Simulation summary

ordered Sr0.5Ca0.5S (R-3m, no. 166) by MACE-MPA-0 (machine-learned potential) => shear modulus (Hill average) 35.66 GPa, Young's modulus (Hill average) 87.71 GPa, elastic constant C11 98.42 GPa, elastic constant C12 28.72 GPa, elastic constant C13 34.37 GPa, elastic constant C33 95.00 GPa
alpha-CsSnI3 (Pm-3m), +2% uniaxial strain along [001] by SevenNet-l3i5 (machine-learned potential) => energy relative to the unstrained cell 1.884 meV/atom, uniaxial stress, positive in tension 0.604 GPa